{"compound": "Cl-for-Co substitution at the B20 CoSi(001)‖Ru(0001) coincidence interface", "system": "Co site, d = 0.7 Å from interface, 0.96 nm²/solute atom, surface cells 5:15, twist θ = 11.6°, ε(Ru) = 2.5% and -1.4%", "method": "r2SCAN", "remark": "not checked against measurements; an idealized interface, with no sites tried inside the Ru; r2SCAN probably overstates its magnetism; may not be fully relaxed; the host has moments that may be an artifact; the interface was relaxed in a higher electronic state", "E_seg relative to a substitutional site in bulk CoSi (negative if bound) [eV]": -2.55}
{"compound": "hydroxylated α-Al2O3(0001), with 15.3 bridging OH per nm²", "system": "C atom (bonded to 2 H, O and C; C-O 1.40 Å, C-C 1.52 Å) of intact adsorbed Ti(OEt)4, coverage 0.73 per nm²", "method": "PBEsol ΔSCF on r2SCAN+rVV10 geometries", "remark": "its lab check passed, but had no case like this", "EB(C 1s) (adsorbate-free surface E_vac = 0, calibrated to one experimental line) [eV]": 291.60}
{"compound": "Si0.5Ge0.5(100) with Si-bonded OH and Ge-bonded H on each dimer, placed on alternate sides of the row", "system": "recoil ejection of GeH from the surface, outward normal recoil of the whole GeH group, 2 Ge-Ge and 1 Ge-Si bonds to the surface, Ge 2.09 Å below the highest atom, 1.22 nm² cell at 0 K", "method": "r2SCAN", "remark": "Bader's method divides the host's own bonds unreliably", "Bader charge on the kicked Ge atom before the kick [e]": 0.19, "mean Bader charge on the bonded Ge neighbors before the kick [e]": -0.21, "mean Bader charge on the bonded Si neighbors before the kick [e]": 1.05}
{"compound": "SiH2I2 adsorbed on Co/Si-terminated CoSi(100) precovered with 3.4 CH2CHCH2 per nm²", "system": "1.17 nm² cell", "method": "optB88-vdW//rev-vdW-DF2", "remark": "the same calculation in rev-vdW-DF2 missed its lab check on clean surfaces; the layer rearranges into a higher form than its reference, and a lower one may exist; it may split as it lands", "adsorption energy E_ads (negative = bound) [eV]": -1.43}
{"compound": "(101) surface of α-cristobalite SiO2 with a single-silanol density of 4.9 nm⁻²", "system": "O atom (in C4H12NOSi; bonded to H and Si; accepting an H bond from O, donating an H bond to O) of the adsorbed product of the step O-SiH2(NHtBu)* + OH → O-SiH(NHtBu)(OH)* + H (earlier: SiH2(NHtBu)2 binds at O-H and loses NHtBu as tBuNH2), at a coverage of 0.61/nm²", "method": "r2SCAN ΔSCF on r2SCAN+rVV10 geometries", "remark": "not checked against measurements; the product may have lower forms", "ΔEB(O 1s) relative to O bound to 2 H in H2O(g) [eV]": -1.88, "O 1s CLS in the initial-state approximation, relative to O bonded to 2 H in an isolated H2O molecule [eV]": 0.37, "electronic relaxation part of the oxygen 1s XPS shift, referenced to O attached to 2 H in H2O vapour [eV]": -2.25}
{"compound": "adsorbate-free Pd(111)", "system": "C atom (in C6H18N3Ti; bonded to 3 H and N; one of 6 alike) of the adsorbed product of the step Ti(NMe2)4 → Ti(NMe2)3* + NMe2*, at a coverage of 0.95/nm²", "method": "PBEsol ΔSCF on r2SCAN+rVV10 geometries", "remark": "not checked against measurements; the product may have lower forms", "core-level C 1s binding-energy shift (relative to C bonded to 3 H and N in gaseous Ti(NMe2)4, a mean over 8 such atoms, after adding the adsorbate-free surface's work function) [eV]": -0.22}
{"compound": "the gas-phase oxidative addition Ir(CH2CHCH2)(CO)2 + CH3OH → IrH(CH2CHCH2)(CH3O)(CO)2", "method": "PW6B95-D3(BJ)//ωB97X-D3(BJ)", "remark": "the same calculation in ωB97M-V missed its lab check on transition metals' reaction enthalpies", "298 K reaction enthalpy [kJ mol⁻¹]": 29.8}
{"compound": "thermal ALD of TiSi2 on Si/Ti-terminated C54-TiSi2(131) (axes a < b < c) from Ti(N(CH3)2)2Cl2, then SiH4, then H2", "system": "doses: 10 Pa for 2 s then 100 Pa for 10 s then 100 Pa for 10 s, with 5 s purges", "method": "a mean-field microkinetic model on RPBE//rev-vdW-DF2 (worse than guessing on published processes)", "remark": "this model missed its lab check; growth from the precursor alone may be false; the model has no sink for the precursor's carbon, so any that stays limits growth; some by-products' volatility is assumed; saturation is unsure, as dense layers rebuild the surface; no growth of TiSi2; that may be false, as this functional puts deposition too far uphill", "net growth per cycle (GPC) of Si at 400 °C [atoms/nm²]": 0.25, "net growth per cycle (GPC) of Ti at 400 °C [atoms/nm²]": 0.12}
{"compound": "outward diffusion of chlorine at the Ni-terminated δ-Ni2Si(100) surface", "system": "axes b < a < c, 1.9 Cl atoms/nm², from its most stable site 2.15 to 4.3 Å deep to that on the surface", "method": "RPBE on rescaled rev-vdW-DF2 geometries", "remark": "not checked against measurements; a whole plane shifted sideways, so it may depend on the slab's size; metastable, as a structure with a displaced host atom lies over 1 eV lower; the saddle leads to a state with a displaced host atom; not the effective barrier, as the route passes a lower minimum that would trap the atom", "transition-state energy relative to the initial state, excluding zero-point energy [eV]": 0.01}
{"compound": "amorphous In-Ga-Zn-O (In:Ga:Zn = 1:4:1)", "system": "H atom (of a hydroxyl; nearest O at 1.005 and 1.58 Å; its O has Zn at 1.90 Å (which has 4 O), Zn at 1.95 Å (4 O), Ga at 2.26 Å (5 O)) at interstitial H (charge +1; as a hydroxyl; nearest metals Ga at 2.3 Å, Zn at 2.4 Å, Zn at 2.4 Å, Ga at 2.7 Å and Ga at 3.0 Å)", "method": "HSE06 on r2SCAN geometries", "remark": "such values missed their lab check, which had only other elements; a learned potential made the glass", "²H C_Q [MHz]": 0.178, "quadrupolar asymmetry": 0.05}
{"compound": "rutile TiO2", "system": "substitutional Re on the Ti site (Re_Ti), M_tot = 3 μ_B at q = 0, M_tot = 4 μ_B at q = -1", "method": "DD-r2SCAN", "remark": "the spin is unsure; depends on the cell's size; from an extrapolated curve; such barriers missed their lab check, and real ones can be far lower", "electron capture barrier Eb (classical, CCD, initial charge state q = 0) [eV]": 0.06, "Marcus barrier for electron capture in charge state 0 [eV]": 0.06}
{"compound": "HfZrO4", "space_group": "Pc", "system": "Ga on Hf's site next to N on O's site, polar orthorhombic phase, Hf and Zr in alternate (001) planes, charge -1, spin 1/2, on the O site with 2 Hf and 1 Zr at a mean 2.11 Å, about C1 symmetry, nucleus: Zr with 6 O at 2.02 to 2.31 Å and 1 N at 2.25 Å, 2.25 Å from the atom with the most spin", "method": "DD-PBE0 on HSE06 geometries", "remark": "this charge is never the stable one; the isotropic part is numerically unsure by about 3 MHz; the isotropic part lacks core polarization", "isotropic component of the ⁹¹Zr hyperfine tensor [MHz]": 9.36}
{"compound": "cubic Y2O3", "system": "substitutional Ni on the Y site (Ni_Y), 6-coordinate Y site, mean Y–O bond length 2.28 Å, spin-only moments 0 μB (charge +1) and 1 μB (charge 0)", "method": "r2SCAN", "remark": "a lower electronic state was found; the host also self-traps holes; such barriers missed their lab check, and real ones can be far lower", "ΔEb for hole capture, q = 0 (classical, from potential energy curves along the configuration coordinate) [eV]": 0.01, "Marcus barrier height for hole trapping at the defect with charge 0 [eV]": 0.01}
{"compound": "pristine (001) facet of m-HfO2", "system": "F atom (bonded to Si, and to Hf of the surface; F-Si 1.71 Å, F-surface Hf 2.20 Å) of intact adsorbed SiF4, at a coverage of 0.95/nm²", "method": "r2SCAN ΔSCF on r2SCAN+rVV10 geometries", "remark": "its lab check passed, but had no case like this; the surface is metastable, as it has a lower form; at best metastable, as a reacted form is lower; a bond of the surface opens", "EB(F 1s) (adsorbate-free surface E_vac = 0, calibrated to one experimental line) [eV]": 693.17}
{"compound": "hexagonal GaN", "system": "In–Be complex (In_Ga–Be_Ga), charge 0, spin 1/2, about C1 symmetry, nucleus: In with 4 N at 2.10 to 2.12 Å, part of the defect, 3.82 Å from the atom with the most spin", "method": "PBEsol on HSE06 geometries", "spin density integrated over the atom's Voronoi cell [electrons]": 0.000}
{"compound": "hydroxylated wurtzite ZnO(10-10), with 3.0 terminal OH, 3.0 bridging OH and 3.0 H2O per nm² of surface", "system": "O atom (in C2H3O2; bonded to C, and to Zn of the surface) of reacted acetic acid (split into C2H3O2 (on Zn) and H (on O)), at a coverage of 0.75/nm²", "method": "HSE06 ΔSCF on r2SCAN+rVV10 geometries", "remark": "other products may be lower", "EB(O 1s) (adsorbate-free surface E_vac = 0, calibrated to one experimental line) [eV]": 536.31, "O 1s binding energy shift relative to the substrate peak [eV]": 1.36}
{"compound": "bare Pt(111)", "system": "recoil ejection of Pt from the surface, kick along the outward normal to the Pt atom, which has 9 Pt-Pt bonds to the surface and is outermost, 0.80 nm² cell at 0 K, one trajectory after a recoil of 7.781 eV", "method": "r2SCAN molecular dynamics", "perpendicular kinetic energy E⊥ of Pt at 204.23 fs [eV]": 0.73, "perpendicular kinetic energy E⊥ of Pt at 270.23 fs [eV]": 0.46}
{"compound": "ScAl", "space_group": "Pm-3m", "system": "free-standing 1.18 nm thick (100) film, 7 atomic layers, both faces Al-terminated", "method": "PBEsol on rescaled r2SCAN geometries", "remark": "not checked against measurements", "excess energy with respect to bulk at 0 K with metallic aluminum as the reference for surplus atoms [eV atom⁻¹]": 0.251, "excess energy per unit nominal surface area at 0 K with metallic aluminum as the reference for surplus atoms [J/m^2]": 1.26}
{"compound": "reaction Al(N(CH3)2)(CH3)2* → Al(N(CH3)2)(CH3)* + CH3* on Al-terminated D023-ZrAl3(110)", "method": "harmonic transition-state theory on RPBE//rev-vdW-DF2", "remark": "no saddle, as the path falls straight to the products", "log10 k_fwd (s⁻¹) at 200 °C": 13.0, "log10 k_fwd (s⁻¹) at 300 °C": 13.1, "log10 k_fwd (s⁻¹) at 400 °C": 13.1, "log10 of the site-normalized backward rate constant in s⁻¹ at unit coverages, 300 °C": 8.9, "log10 of the probability of reaction per surface impingement from the gas at 300 °C": -0.4}
{"compound": "wurtzite AlN", "system": "substitutional Hf on the Al site (Hf_Al), charge -1, spin 1, about Cs symmetry, nucleus: Al with 4 N at 1.87 to 1.90 Å, 3.07 Å from the atom with the most spin", "method": "r2SCAN on HSE06 geometries", "remark": "the ground state is unsure", "²⁷Al nuclear quadrupole coupling constant (NQCC) [MHz]": -1.33, "spin density integrated over the atom's Voronoi cell [electrons]": 0.014}
{"compound": "SiH4 on CoSi2(111) with Si termination and an Co precoverage of 5.4 per nm²", "system": "1.12 nm² of surface per periodic cell", "method": "r2SCAN+rVV10//rev-vdW-DF2", "remark": "the same calculation in rev-vdW-DF2 missed its lab check on clean surfaces; may include the slab's own magnetism; an adsorbed state may be short-lived; it may split as it lands; it binds differently on the clean surface", "adsorption energy difference from the bare surface (positive if weaker) [eV]": -1.38}
{"compound": "Ru(EtCp)2 adsorbed on Al-terminated RuAl(100) precovered with 6.2 CH3 per nm²", "system": "1.61 nm² of surface per periodic cell", "method": "r2SCAN+rVV10//rev-vdW-DF2", "remark": "the same calculation in rev-vdW-DF2 missed its lab check on clean surfaces", "adsorption energy E_ads (negative = bound) [eV]": -0.97}
{"compound": "zinc-blende GaAs", "space_group": "F-43m", "system": "B on Ga's site next to a vacancy of Ga, charge -2, spin 1/2, about Cs symmetry, nucleus: B with 4 As at 2.13 to 2.16 Å, part of the defect, 2.13 Å from the atom with the most spin", "method": "DD-PBE0 on HSE06 geometries", "isotropic component of the boron-11 hyperfine interaction [MHz]": -6.41, "dipolar hyperfine coupling T of ¹¹B (A∥ = a_iso + 2T) [MHz]": 1.15, "¹¹B quadrupolar coupling constant CQ [MHz]": 0.20, "spin density integrated over the atom's Voronoi cell [electrons]": 0.014}
{"compound": "O2(ads) → 2 O(ads) on the Ru(0001) surface with a preadsorbed Me-amd coverage of 3.1 nm⁻²", "system": "1.59 nm² cell, Me-amd: N,N'-dimethylacetamidinate", "method": "RPBE//rev-vdW-DF2", "energy barrier for the surface reaction from the adsorbed initial state [eV]": 0.10, "reverse barrier height, Eb,rev, from products at infinite separation on the surface [eV]": 3.32}
{"compound": "gaseous BiI3", "system": "name: bismuth triiodide", "method": "binary-encounter-Bethe (BEB) theory on G0W0 levels//ωB97X-D3(BJ)", "remark": "this method missed its lab check", "σ_max (total electron-impact ionization) [Å²]": 22.2}
{"compound": "otherwise H-terminated Si(110)", "system": "band of the Si-H stretch of SiH bonded to three Si (2 modes per cell) beside the reacting site before the step SiH3Cl(g) → SiH3* + Cl* (at two bonded surface atoms (bare Si and bare Si)), cell covering 1.3 square nanometres", "method": "PBEsol", "remark": "not checked against measurements; rough, from few k-points", "absolute IR intensity A per cell (E ∥ surface, both directions summed) [km/mol]": 150}
{"compound": "SiI4* dissociation to SiI3* + I* on the Ti5Si3(0001) surface exposing both Si and Ti", "method": "rev-vdW-DF2", "remark": "not checked against measurements; the program warned about an electronic state", "reaction energy with each species adsorbed separately [eV]": -3.53}
{"compound": "perovskite SrHfO3 with 2 K on the Sr site and 1 O vacancy in 8 formula units", "system": "configuration: lowest-energy found, stress: none, space group: Pm", "method": "PBEsol", "remark": "not checked against measurements", "minimum Γ-point optical phonon wavenumber (39-atom cell, without LO/TO splitting) [1/cm]": 40, "Gamma-point frequency of the top optical branch (39-atom cell, nonanalytic term omitted) [1/cm]": 871}
{"compound": "TaAs", "space_group": "I4_1md", "system": "substrate-free layer, 1.17 nm thick, parallel to the (001) plane, asymmetric slab of 8 atomic layers, ordered O adlayer (8.4 atoms/nm²) on the Ta-terminated top surface, 300 K, transport along the lower-conductivity in-plane <100> direction", "method": "PBEsol on rescaled r2SCAN geometries", "remark": "not checked against measurements; for the clean film: a lower magnetic state may have been missed", "ballistic conductance ratio G/G_clean (same crystallographic direction)": 0.692}
{"compound": "Ni2Al3", "space_group": "P-3m1", "system": "(10-10) surface, D513 structure, 17.3 Å slab, cut between atomic planes 1.16 Å apart, with Al outermost on one side and Ni and Al on the other, reconstructed in a cell of 6.30 × 6.30 Å at 101°, on the side cut with Al outermost, for the outermost Al atom", "method": "r2SCAN", "q_Bader [e]": 1.24, "minimum Al-Ni distance [Å]": 2.29}
{"compound": "amorphous oxide of In and Ga in the atomic ratio 1:2", "system": "Ga atom (bonded to 4 O; to 5 O without the defect; 2.47 Å from the defect) at an O vacancy holding one H (charge -1; as H on metal; the missing O was bonded to 3 Ga; nearest metals Ga at 1.9 Å, Ga at 2.2 Å, Ga at 2.5 Å, Ga at 2.5 Å and Ga at 2.9 Å)", "method": "r2SCAN", "remark": "not checked against measurements; a learned potential made the glass; metals trap two of the electrons, and in HSE06 such forms are almost never as stable as charge +1; includes a lasting rearrangement of the glass; without the cell's charged background, about 0.2 eV higher per unit of positive charge; with the core hole its sign may differ", "initial-state ΔBE(Ga 1s) vs. the Ga mean in the defect-free film [eV]": 0.03, "initial-state gallium 1s core-electron binding energy minus that of the same atom without the defect [eV]": 0.37}
{"compound": "reaction Ir(C2H4)2(acac)* → Ir(C2H4)(acac)* + C2H4* on Ir(211) precovered with 5.5 H per nm²", "system": "1.82 nm² cell, acac: acetylacetonate", "method": "r2SCAN+rVV10//rev-vdW-DF2", "remark": "the same calculation in rev-vdW-DF2 missed its lab check on clean surfaces' barriers; DFT didn't follow the whole path; the clean surface's value is doubtful", "transition-state destabilization relative to the clean surface, both energies referenced to the gas (positive = less stable) [eV]": 1.12}